Relaxed structures from a DFT study of these cases:
- a Ga dangling bond (backed by three N) with Ge in place of the Ga near the interface of SiO2 on the polar faces of Al0.25Ga0.75N
- a Ga dangling bond (backed by three N) near the interface of SiO2 on the polar faces of Al0.25Ga0.75N

They can include metastable forms and reference structures, such as a clean host or a free molecule. Learned potentials proposed many of the starting structures, and made any amorphous part.

A periodic cell (Al20Ga58GeH5N75O73Si33, charge +2), relaxed in r2SCAN:
265
Lattice="11.4786 0 0 -0.4415 11.4701 0 0.8757 -0.6175 24.9292" pbc="T T T"
N 8.433 7.126 0.493
N 2.241 8.795 0.463
N 4.551 11.008 0.61
N 9.334 4.105 0.709
N 3.228 5.666 0.731
N 0.097 6.399 0.71
N 5.358 7.87 0.7
N 6.175 4.838 0.776
N 1.801 0.355 0.887
N 7.151 1.846 0.903
N 0.959 3.335 0.873
N 10.683 9.502 0.863
N 7.706 10.266 0.864
N 10.299 1.083 0.964
N 4.055 2.638 0.991
Ga 10.22 7.652 1.237
Ga 4.027 9.239 1.223
Ga 3.663 0.785 1.323
Ga 11.086 4.648 1.343
Ga 7.961 5.356 1.259
Ga 1.855 6.982 1.267
Ga 7.149 8.453 1.309
Al 0.98 10.005 1.286
Ga 6.716 0.023 1.368
Ga 8.938 2.338 1.424
Ga 2.709 3.922 1.435
Al 4.948 6.116 1.389
Al 9.412 10.796 1.441
Al 0.52 1.595 1.482
Ga 5.833 3.111 1.519
N 10.187 7.643 3.234
N 4.018 9.15 3.24
N 1.013 9.907 3.22
N 6.682 0.011 3.33
N 3.632 0.774 3.315
N 11.083 4.614 3.307
N 7.945 5.373 3.27
N 4.916 6.144 3.299
N 1.884 6.936 3.274
N 7.071 8.408 3.275
N 9.36 10.718 3.327
N 0.542 1.567 3.357
N 8.885 2.329 3.381
N 5.815 3.129 3.444
N 2.715 3.922 3.381
Ga 1.858 0.242 3.897
Ga 10.235 1.044 3.936
Ga 9.303 4.134 3.93
Al 6.222 4.9 3.931
Al 3.17 5.669 3.915
Ga 0.079 6.403 3.876
Ga 8.423 7.146 3.893
Al 5.329 7.912 3.872
Al 2.292 8.681 3.887
Ga 10.696 9.424 3.863
Ga 7.574 10.197 3.912
Ga 4.478 10.937 3.929
Ga 7.115 1.795 3.976
Ga 4.022 2.574 3.954
Ga 0.944 3.36 3.962
N 6.205 4.88 5.846
N 3.124 5.657 5.828
N 5.297 7.935 5.801
N 2.295 8.638 5.827
N 10.672 9.411 5.834
N 1.827 0.227 5.868
N 10.213 1.01 5.891
N 7.082 1.744 5.928
N 3.995 2.55 5.913
N 0.892 3.346 5.915
N 9.334 4.116 5.905
N 0.081 6.348 5.88
N 8.413 7.151 5.874
N 7.522 10.217 5.888
N 4.485 10.906 5.917
Al 1.828 6.885 6.426
Ga 10.2 7.639 6.437
Ga 9.327 10.675 6.446
Al 6.654 -0.015 6.479
Ga 3.589 0.74 6.493
Ga 0.509 1.52 6.479
Ga 8.873 2.291 6.452
Ga 5.776 3.082 6.484
Ga 2.678 3.869 6.482
Al 11.077 4.592 6.461
Ga 7.962 5.362 6.494
Ga 4.882 6.157 6.514
Ga 7.054 8.42 6.476
Al 4.014 9.152 6.476
Ga 0.955 9.908 6.473
N 1.818 6.84 8.329
N 6.641 -0.014 8.383
N 0.524 1.454 8.45
N 8.862 2.26 8.398
N 2.693 3.817 8.445
N 11.058 4.542 8.382
N 10.157 7.636 8.427
N 4.023 9.103 8.411
N 9.329 10.633 8.415
N 3.537 0.759 8.477
N 5.725 3.101 8.458
N 7.894 5.328 8.495
N 4.906 6.143 8.529
N 6.996 8.382 8.461
N 0.937 9.924 8.482
Ga 11.528 6.351 8.897
Al 1.811 0.208 9.036
Ga 10.188 0.966 8.989
Ga 7.076 1.784 9.006
Al 3.982 2.553 8.973
Ga 0.931 3.261 9.031
Ga 9.273 4.039 8.966
Ga 8.366 7.149 8.998
Ga 2.247 8.582 9.046
Ga 10.65 9.391 9.049
Ga 7.535 10.176 9.007
Ga 4.444 10.908 9.016
Al 6.143 4.832 9.083
Ga 3.116 5.595 9.132
Al 5.29 7.899 9.159
N 3.943 2.561 10.84
N 11.482 6.341 10.833
N 10.172 0.944 10.907
N 7.139 1.79 10.944
N 7.574 10.18 10.924
N 1.798 0.187 10.978
N 0.846 3.198 11.037
N 9.246 3.994 10.983
N 8.392 7.141 11.008
N 2.208 8.463 10.996
N 4.412 10.88 11.023
N 6.149 4.819 11.058
N 3.047 5.594 11.119
N 5.241 7.973 11.165
Ga 11.019 4.527 11.341
N 10.653 9.265 11.334
Ga 3.598 0.789 11.366
Ga 7.943 5.305 11.394
Ga 6.657 0.01 11.53
Al 0.422 1.39 11.55
Al 8.873 2.199 11.557
Ga 5.715 2.955 11.583
Ge 10.146 7.428 11.605
Ga 9.287 10.677 11.649
Ga 2.652 3.759 11.742
Al 1.684 6.755 11.702
Ga 7.06 8.494 11.73
Al 3.814 9.198 11.703
Ga 1.085 9.865 11.701
Ga 4.833 6.123 11.82
O 9.975 6.268 12.989
O 5.272 2.078 13.128
O 2.623 9.791 13.126
O 11.653 0.854 13.174
O 9.25 2.142 13.237
O 6.923 -0.186 13.279
H 2.635 3.577 13.258
O 1.05 6.478 13.34
O 7.666 8.878 13.431
O 5.138 6.044 13.62
O 9.053 11.075 13.852
Si 10.274 1.142 13.973
Si 11.185 6.013 14.122
Si 7.497 10.355 14.089
O 3.713 7.968 14.529
O 6.744 3.645 14.576
O 11.051 4.441 14.553
Si 5.559 2.49 14.662
Si 3.108 9.455 14.703
O 4.271 10.533 14.921
Si 4.367 6.536 14.959
O 10.752 1.838 15.347
O 4.172 3.051 15.25
O 3.168 5.482 15.31
O 10.732 6.92 15.363
O 6.013 1.258 15.611
O 1.559 3.267 15.57
O 8.252 5.794 15.551
O 6.866 10.399 15.574
Si 11.432 3.284 15.704
Si 7.489 4.343 15.842
Si 5.873 -0.333 15.886
Si 3 3.954 15.859
O 2.007 9.483 15.86
Si 9.331 6.876 16.199
O 5.3 6.781 16.291
O 8.513 3.26 16.439
O 8.881 8.438 16.364
O 11.112 9.844 16.685
O 6.316 4.524 16.944
O 10.895 3.563 17.22
Si 1.125 9.474 17.232
Si 9.633 9.558 17.294
O 3.111 3.978 17.442
O 4.957 10.784 17.378
O 8.744 10.897 17.476
Si 5.848 5.933 17.595
O 9.711 6.373 17.676
Si 9.392 3.206 17.809
O 1.155 8.025 17.988
O 1.668 10.617 18.263
O 7.175 6.476 18.381
O 9.248 1.78 18.54
O 4.672 5.719 18.667
Si 8.693 0.277 18.795
Si 3.354 4.774 18.806
Si 8.66 5.93 18.829
O 9.926 9.044 18.802
Si 5.568 -0.26 18.938
O 8.812 4.311 18.854
O 7.111 0.215 19.046
O 2.087 5.729 19.111
O 4.673 1.068 19.201
Si 1.544 7.23 19.375
Si 1.872 -0.245 19.768
O 4.688 9.901 19.833
O 2.203 1.338 19.879
O 3.604 3.584 19.857
O 2.758 8.069 20.022
O 9.323 -0.413 20.126
Si 3.688 1.992 20.115
Si 10.066 9.965 20.144
O 9.09 6.56 20.235
O 11.405 10.858 20.19
O 11.734 7.054 20.37
Si 3.471 9.317 20.768
O 2.404 10.532 20.86
Si 10.29 7.24 21.087
O 10.037 8.835 21.291
O 4.297 1.947 21.605
O 5.764 -0.243 22.111
O 3.699 8.768 22.3
O 10.13 6.519 22.571
Si 5.196 1.15 22.655
O 5.326 4.181 23.237
O 1.604 7.257 23.196
O 6.141 8.606 23.192
O 11.426 4.254 23.311
O 10.138 1.883 23.402
O 8.739 4.098 23.402
O 2.71 4.64 23.353
O 7.367 6.226 23.391
O 1.489 0.844 23.525
O 6.387 1.909 23.464
O 4.622 6.586 23.546
Si 2.697 8.364 23.541
Ga 5.962 10.342 23.543
O 8.702 8.3 23.568
O 7.709 10.882 23.593
Ga 1.159 5.54 23.672
Si 8.93 6.715 23.663
O 1.922 9.81 23.687
O 10.287 10.314 23.673
O 4.077 0.587 23.771
Si 10.158 3.429 23.813
Ga 6.978 3.692 23.751
Si 4.156 5.04 23.848
Si 6.108 7.192 23.843
Ga 11.221 0.562 23.903
Si 2.65 -0.108 24.048
Si 8.805 9.821 24.017
H 7.982 1.203 24.806
H 1.864 2.695 24.776
H 11.505 8.983 24.771
H 5.039 2.065 24.908

A periodic cell (Al20Ga58GeH5N75O73Si33), relaxed in r2SCAN:
265
Lattice="11.4786 0 0 -0.4415 11.4701 0 0.8757 -0.6175 24.9292" pbc="T T T"
N 2.213 8.821 0.444
N 8.413 7.155 0.472
N 4.53 11.025 0.585
N 9.305 4.131 0.674
N 6.15 4.866 0.744
N 3.204 5.693 0.701
N 0.07 6.424 0.679
N 5.338 7.893 0.671
N 0.933 3.365 0.841
N 10.659 9.532 0.834
N 7.686 10.285 0.822
N 1.771 0.379 0.869
N 10.274 1.111 0.93
N 7.123 1.871 0.87
N 4.026 2.67 0.965
Ga 7.937 5.385 1.242
Ga 10.198 7.682 1.22
Ga 4.004 9.26 1.21
Ga 6.696 0.048 1.343
Ga 3.639 0.814 1.3
Ga 11.057 4.675 1.32
Ga 1.827 7.005 1.251
Ga 7.126 8.478 1.293
Al 0.951 10.032 1.28
Ga 8.909 2.366 1.397
Ga 2.68 3.954 1.418
Al 4.922 6.143 1.37
Al 9.386 10.824 1.417
Al 0.494 1.627 1.46
Ga 5.807 3.14 1.495
N 7.911 5.412 3.234
N 1.854 6.973 3.24
N 10.156 7.682 3.199
N 7.037 8.444 3.242
N 3.987 9.183 3.212
N 0.983 9.944 3.197
N 6.651 0.047 3.292
N 3.604 0.814 3.283
N 0.512 1.61 3.324
N 8.851 2.37 3.341
N 11.05 4.654 3.269
N 4.884 6.18 3.271
N 9.325 10.756 3.291
N 5.783 3.17 3.409
N 2.684 3.964 3.352
Ga 10.661 9.461 3.85
Ga 1.828 0.286 3.881
Ga 10.203 1.086 3.908
Ga 3.991 2.617 3.939
Ga 0.911 3.405 3.944
Ga 9.271 4.176 3.91
Al 6.191 4.938 3.917
Al 3.137 5.71 3.905
Ga 0.045 6.443 3.861
Ga 8.393 7.184 3.876
Al 5.299 7.947 3.861
Al 2.26 8.716 3.873
Ga 7.539 10.232 3.894
Ga 4.446 10.975 3.909
Ga 7.081 1.834 3.951
N 1.792 0.285 5.835
N 10.176 1.066 5.84
N 6.17 4.926 5.817
N 3.084 5.706 5.807
N 0.045 6.401 5.833
N 8.377 7.199 5.829
N 5.264 7.977 5.777
N 2.26 8.681 5.796
N 10.633 9.46 5.799
N 7.476 10.259 5.848
N 7.038 1.788 5.886
N 3.959 2.604 5.884
N 0.855 3.407 5.878
N 9.298 4.172 5.862
N 4.446 10.949 5.881
Ga 8.831 2.346 6.419
Al 1.78 6.93 6.426
Ga 10.162 7.684 6.435
Ga 9.283 10.733 6.412
Al 6.615 0.032 6.458
Ga 3.558 0.794 6.473
Ga 0.467 1.586 6.453
Ga 5.742 3.132 6.478
Ga 2.636 3.92 6.483
Al 11.039 4.657 6.452
Ga 7.926 5.419 6.491
Ga 4.845 6.199 6.511
Ga 7.027 8.458 6.475
Al 3.98 9.194 6.461
Ga 0.918 9.958 6.452
N 6.59 0.04 8.348
N 8.807 2.32 8.335
N 11.012 4.621 8.339
N 1.76 6.893 8.315
N 9.262 10.718 8.343
N 3.511 0.826 8.441
N 0.478 1.54 8.4
N 5.689 3.157 8.438
N 2.648 3.873 8.431
N 10.111 7.696 8.375
N 6.971 8.423 8.443
N 3.989 9.15 8.384
N 0.904 9.995 8.426
N 7.852 5.39 8.455
N 4.863 6.188 8.506
Ga 10.137 1.044 8.938
Ga 9.238 4.096 8.947
Al 1.768 0.295 8.959
Ga 7.045 1.834 8.996
Al 3.946 2.622 8.971
Ga 11.454 6.423 8.989
Ga 2.203 8.63 9.018
Ga 10.571 9.462 9.015
Ga 7.488 10.229 8.977
Ga 4.405 10.953 9.004
Ga 0.861 3.359 9.051
Al 6.116 4.89 9.082
Ga 3.06 5.658 9.134
Ga 8.36 7.196 9.061
Al 5.261 7.942 9.149
N 10.123 1.067 10.843
N 3.915 2.618 10.842
N 1.762 0.294 10.89
N 7.101 1.821 10.927
N 9.175 4.015 10.877
N 11.416 6.422 10.875
N 7.511 10.235 10.889
N 0.787 3.292 11.019
N 8.359 7.167 11.038
N 2.139 8.551 10.984
N 10.567 9.494 10.994
N 4.364 10.922 11.001
N 6.112 4.863 11.052
N 3.001 5.661 11.105
N 5.203 8.005 11.122
Ga 3.554 0.836 11.295
Ga 0.897 9.944 11.33
Ga 7.938 5.349 11.374
Ga 6.609 0.05 11.536
Al 0.378 1.495 11.486
Al 8.838 2.282 11.54
Ga 10.912 4.636 11.488
Ga 9.248 10.787 11.503
Ga 5.692 3.006 11.573
Ga 2.578 3.827 11.732
Al 1.583 6.783 11.728
Ga 7.052 8.5 11.679
Al 3.792 9.213 11.709
Ga 4.785 6.167 11.802
Ge 10.144 7.643 11.986
O 11.654 0.93 13.102
O 5.365 2.111 13.137
O 10.203 5.214 13.087
O 9.246 2.169 13.226
H 2.63 3.591 13.248
O 6.9 -0.177 13.283
O 2.993 9.476 13.26
O 1.108 6.308 13.381
O 7.601 8.88 13.397
O 5.003 6.102 13.619
O 9.063 11.092 13.758
Si 10.285 1.159 13.928
Si 7.524 10.362 14.03
Si 11.292 5.719 14.188
Si 5.696 2.407 14.683
O 6.869 3.566 14.68
Si 3.244 9.319 14.858
O 11.459 4.418 15.14
Si 4.356 6.354 15.079
O 3.692 7.812 15.146
O 4.383 10.416 15.132
O 10.622 6.847 15.155
O 4.322 2.897 15.337
O 10.794 1.734 15.352
O 3.189 5.238 15.365
O 6.175 1.181 15.623
O 8.263 5.683 15.65
O 7.015 10.373 15.565
O 1.761 2.811 15.763
O 1.975 9.572 15.838
Si 11.64 3.021 15.926
Si 3.101 3.715 15.939
Si 6.031 -0.395 15.957
Si 7.633 4.189 15.961
Si 9.381 6.776 16.18
O 5.442 6.397 16.317
O 8.756 3.181 16.525
O 8.908 8.323 16.452
O 11.078 9.834 16.755
O 6.521 4.244 17.151
Si 1.129 9.49 17.211
Si 9.617 9.466 17.37
O 11.122 3.152 17.475
O 3.268 3.835 17.52
O 5.204 10.789 17.489
O 9.854 6.252 17.642
O 8.669 10.759 17.643
Si 6.001 5.687 17.673
Si 9.558 3.037 17.939
O 1.194 8.041 17.991
O 1.685 10.624 18.255
O 7.319 6.309 18.423
O 9.272 1.65 18.704
Si 3.442 4.718 18.833
O 4.82 5.578 18.766
Si 8.832 5.817 18.829
O 9.04 4.209 18.946
O 9.972 8.948 18.87
Si 5.623 -0.255 19.042
Si 8.696 0.167 18.968
O 2.196 5.732 19.005
O 4.675 1.053 19.242
O 7.135 0.224 19.325
Si 1.614 7.202 19.336
Si 1.878 -0.256 19.753
O 2.2 1.325 19.893
O 4.697 9.888 19.882
O 3.569 3.579 19.959
O 2.808 8.034 20.032
Si 3.678 1.98 20.144
O 9.221 6.504 20.228
Si 10.133 9.883 20.194
O 11.406 10.864 20.166
O 8.893 10.904 20.274
O 11.842 6.941 20.37
Si 3.471 9.302 20.784
O 2.387 10.501 20.854
Si 10.409 7.166 21.096
O 10.229 8.76 21.34
O 4.268 1.931 21.639
O 5.751 -0.24 22.113
O 3.686 8.781 22.326
O 10.17 6.487 22.597
Si 5.189 1.147 22.669
O 5.302 4.184 23.215
O 1.574 7.279 23.183
O 6.155 8.612 23.152
O 11.43 4.235 23.287
O 2.693 4.676 23.319
O 10.115 1.896 23.368
O 8.72 4.101 23.358
O 7.374 6.247 23.369
O 1.478 0.87 23.496
O 6.379 1.92 23.459
O 4.627 6.595 23.513
O 8.724 8.322 23.508
Si 2.659 8.388 23.545
Ga 5.948 10.338 23.538
O 8.132 -0.575 23.561
Si 8.938 6.739 23.644
O 10.27 10.347 23.63
Ga 6.961 3.712 23.733
Ga 1.131 5.556 23.652
O 1.881 9.834 23.665
O 4.068 0.579 23.78
Si 10.138 3.441 23.785
Si 4.14 5.059 23.823
Si 6.106 7.205 23.819
Ga 11.208 0.588 23.878
Si 2.625 -0.09 24.036
Si 8.794 9.841 23.98
H 1.839 2.727 24.744
H 11.487 9.012 24.742
H 7.95 1.23 24.774
H 5.006 2.106 24.884

A periodic cell (Al20Ga58GeH5N75O73Si33, charge +1, net moment 1 μB), relaxed in r2SCAN:
265
Lattice="11.4786 0 0 -0.4415 11.4701 0 0.8757 -0.6175 24.9292" pbc="T T T"
N 8.427 7.142 0.476
N 2.23 8.81 0.455
N 4.545 11.018 0.601
N 9.323 4.12 0.693
N 3.219 5.681 0.72
N 0.088 6.413 0.699
N 5.351 7.883 0.688
N 6.165 4.854 0.761
N 7.701 10.277 0.843
N 1.791 0.37 0.88
N 10.29 1.099 0.948
N 7.141 1.86 0.889
N 0.95 3.353 0.86
N 10.675 9.52 0.851
N 4.044 2.656 0.98
Ga 10.212 7.67 1.229
Ga 4.019 9.252 1.22
Ga 3.656 0.802 1.316
Ga 11.075 4.664 1.335
Ga 7.952 5.373 1.25
Ga 1.845 6.996 1.264
Ga 7.142 8.467 1.3
Al 0.97 10.022 1.287
Ga 6.711 0.037 1.358
Ga 8.928 2.355 1.413
Ga 2.698 3.94 1.43
Al 4.938 6.132 1.383
Al 9.402 10.812 1.432
Al 0.511 1.614 1.473
Ga 5.824 3.127 1.51
N 10.176 7.667 3.216
N 4.007 9.17 3.229
N 1.003 9.931 3.212
N 6.672 0.031 3.314
N 3.623 0.799 3.303
N 0.532 1.592 3.342
N 11.071 4.638 3.29
N 7.932 5.397 3.252
N 4.904 6.166 3.288
N 1.874 6.959 3.261
N 7.058 8.43 3.259
N 9.346 10.741 3.312
N 8.872 2.353 3.364
N 5.803 3.154 3.429
N 2.705 3.947 3.37
Ga 1.848 0.269 3.893
Ga 10.225 1.068 3.926
Ga 9.291 4.159 3.921
Al 6.211 4.923 3.926
Al 3.158 5.693 3.914
Ga 0.065 6.428 3.87
Ga 8.413 7.17 3.886
Al 5.319 7.934 3.871
Al 2.281 8.704 3.884
Ga 10.683 9.447 3.859
Ga 7.562 10.217 3.908
Ga 4.467 10.96 3.924
Ga 7.102 1.818 3.965
Ga 4.011 2.6 3.951
Ga 0.932 3.386 3.956
N 6.192 4.909 5.835
N 3.11 5.686 5.822
N 5.287 7.961 5.795
N 2.284 8.666 5.816
N 10.66 9.443 5.818
N 1.815 0.264 5.856
N 10.203 1.042 5.868
N 7.063 1.77 5.908
N 3.982 2.585 5.903
N 0.879 3.383 5.897
N 9.32 4.15 5.883
N 0.067 6.383 5.856
N 8.4 7.182 5.852
N 7.506 10.241 5.874
N 4.471 10.933 5.903
Ga 8.857 2.321 6.432
Al 1.809 6.914 6.427
Ga 10.186 7.672 6.439
Ga 9.313 10.709 6.436
Al 6.64 0.013 6.472
Ga 3.579 0.774 6.487
Ga 0.494 1.562 6.474
Ga 5.764 3.113 6.486
Ga 2.66 3.901 6.49
Al 11.063 4.632 6.455
Ga 7.949 5.398 6.494
Ga 4.869 6.183 6.519
Ga 7.047 8.442 6.484
Al 4.004 9.178 6.474
Ga 0.943 9.941 6.468
N 1.794 6.872 8.322
N 6.624 0.017 8.369
N 0.51 1.512 8.435
N 8.84 2.291 8.357
N 2.67 3.853 8.445
N 11.039 4.594 8.354
N 10.139 7.683 8.401
N 4.015 9.132 8.404
N 9.306 10.682 8.386
N 3.532 0.802 8.462
N 5.714 3.137 8.454
N 7.88 5.37 8.473
N 4.891 6.172 8.528
N 6.993 8.404 8.467
N 0.931 9.972 8.458
Ga 9.261 4.069 8.947
Ga 11.492 6.399 8.933
Al 1.799 0.264 9.005
Ga 10.17 1.015 8.963
Ga 7.069 1.814 9.002
Al 3.967 2.597 8.976
Ga 8.377 7.175 9.035
Ga 2.229 8.612 9.031
Ga 7.521 10.208 8.995
Ga 4.431 10.939 9.012
Ga 0.891 3.33 9.061
Al 6.141 4.869 9.09
Ga 3.092 5.633 9.136
Ga 10.627 9.44 9.052
Al 5.281 7.927 9.167
N 3.931 2.605 10.845
N 11.448 6.409 10.84
N 1.795 0.26 10.945
N 10.159 1.014 10.876
N 7.126 1.805 10.939
N 9.204 3.984 10.887
N 7.554 10.207 10.911
N 0.8 3.278 11.049
N 2.182 8.504 10.988
N 4.396 10.911 11.009
N 6.147 4.848 11.064
N 3.027 5.634 11.116
N 8.405 7.146 11.053
N 10.636 9.417 11.121
N 5.229 7.997 11.169
Ga 3.593 0.828 11.351
Ga 7.966 5.307 11.408
Ga 6.64 0.031 11.534
Al 0.407 1.465 11.526
Al 8.864 2.245 11.542
Ga 10.925 4.607 11.474
Ga 1.016 9.921 11.526
Ga 5.709 2.985 11.577
Ga 9.28 10.745 11.566
Ga 2.609 3.803 11.744
Al 1.633 6.769 11.712
Ga 7.071 8.5 11.716
Al 3.798 9.227 11.71
Ga 4.815 6.142 11.819
Ge 10.172 7.535 11.75
O 10.105 5.498 12.947
O 11.668 0.915 13.148
O 5.309 2.061 13.116
O 9.278 2.185 13.228
O 2.756 9.715 13.162
O 6.921 -0.193 13.281
H 2.637 3.587 13.261
O 1.052 6.359 13.35
O 7.669 8.877 13.422
O 5.065 6.003 13.627
O 9.067 11.098 13.799
Si 10.289 1.161 13.955
Si 11.212 5.803 14.136
Si 7.529 10.36 14.062
O 6.805 3.566 14.614
Si 5.617 2.419 14.658
O 3.632 7.855 14.718
Si 3.149 9.388 14.74
O 11.272 4.403 14.937
Si 4.316 6.418 15.002
O 4.359 10.406 14.993
O 10.571 6.911 15.124
O 4.242 2.961 15.273
O 3.137 5.332 15.339
O 10.76 1.753 15.382
O 8.193 5.752 15.55
O 6.067 1.19 15.608
O 6.955 10.385 15.572
O 1.671 2.967 15.732
O 1.993 9.538 15.848
Si 11.547 3.105 15.88
Si 3.05 3.805 15.909
Si 7.537 4.267 15.88
Si 5.506 11.074 15.911
Si 9.302 6.833 16.132
O 5.3 6.611 16.31
O 8.867 8.388 16.401
O 8.637 3.257 16.481
O 11.089 9.82 16.703
O 6.383 4.395 17.015
Si 1.121 9.478 17.216
Si 9.617 9.509 17.322
O 11.01 3.31 17.408
O 5.047 10.759 17.417
O 3.24 3.897 17.485
Si 5.9 5.821 17.617
O 9.763 6.286 17.584
O 8.713 10.835 17.554
Si 9.452 3.123 17.888
O 1.176 8.025 17.975
O 1.66 10.616 18.257
O 7.241 6.407 18.354
O 9.204 1.719 18.631
O 4.755 5.65 18.736
Si 3.408 4.741 18.826
Si 8.739 5.885 18.786
O 9.946 8.994 18.826
Si 8.674 0.213 18.876
O 8.905 4.273 18.902
Si 5.571 -0.275 18.974
O 2.14 5.72 19.041
O 7.102 0.19 19.166
O 4.657 1.05 19.207
Si 1.575 7.206 19.344
Si 1.862 -0.254 19.76
O 2.195 1.326 19.889
O 3.581 3.576 19.918
O 4.673 9.886 19.854
O 2.775 8.038 20.024
Si 3.678 1.978 20.128
O 9.309 -0.498 20.194
O 9.154 6.558 20.179
Si 10.088 9.923 20.161
O 11.388 10.87 20.171
O 11.781 6.988 20.355
Si 3.456 9.299 20.775
O 2.376 10.503 20.855
Si 10.339 7.202 21.069
O 10.131 8.795 21.306
O 4.288 1.927 21.615
O 5.761 -0.247 22.112
O 3.686 8.767 22.311
O 10.126 6.493 22.554
Si 5.198 1.144 22.661
O 5.314 4.18 23.23
O 1.583 7.271 23.195
O 6.147 8.609 23.174
O 11.425 4.255 23.3
O 2.703 4.658 23.339
O 10.134 1.894 23.384
O 8.729 4.099 23.383
O 7.368 6.238 23.379
O 1.488 0.86 23.513
O 6.388 1.913 23.458
O 4.625 6.59 23.532
O 8.718 8.312 23.535
Si 2.676 8.376 23.546
Ga 5.96 10.341 23.544
O 8.145 -0.581 23.577
Si 8.931 6.727 23.645
O 10.283 10.333 23.649
Ga 6.97 3.7 23.744
Ga 1.149 5.549 23.668
O 1.904 9.824 23.678
O 4.077 0.583 23.776
Si 10.15 3.438 23.801
Si 4.15 5.05 23.84
Si 6.106 7.2 23.834
Ga 11.219 0.577 23.892
Si 2.642 -0.097 24.045
Si 8.805 9.832 23.999
H 7.97 1.217 24.792
H 1.855 2.713 24.763
H 11.501 9.002 24.759
H 5.024 2.087 24.897
